Formula, Symmetry, Theory, Remark, Heat of formation [eV per atom], measured
rhombohedral ordered CdS0.6Se0.4, R3m, GGA-PBEsol, -, -0.61, -
cubic Ca6TiO8, Fm-3m, SevenNet-0 (machine-learned potential), -, -3.04, -
fluorite TiO2, Fm-3m, GGA-PBEsol, -, -2.90, "TiO2 (phase not stated): formation enthalpy = -944.7 kJ/mol, or -3.264 eV/atom (298 K)"
cubic NiFe, Pm-3m, PW91, doubtful: it includes the strain energy of another functional's geometry, 0.07, -
monoclinic Mo3Ru3Al5, Cm, PET-OMat-S (machine-learned potential), -, -0.20, -
ZrSiO4, P321, GGA-PBEsol, -, -3.00, "ZrSiO4 (zircon, I41/amd): formation enthalpy = -2033.4 kJ/mol"
tetragonal ordered Zr0.5Ti0.5Se2, P-4m2, GGA-PBEsol, -, -0.93, -
orthorhombic MnFe3Pt2Ni2, Pmmm, GGA-PBEsol, -, -0.06, -